Simulation summary

Compound, Space group, System, Method, Remark, on-site force constant of Co along the softest direction [eV/Å²], on-site force constant of Co along the intermediate principal axis [eV/Å²], Largest eigenvalue of the on-site force-constant matrix of Co [eV/Å²]
C, Fd-3m, "Co on C's site, charge -2, 3 unpaired electrons", HSE06, "its small supercell probably lowers the symmetry; from a small supercell, whose images affect the defect strongly", 40.1, 40.6, 40.6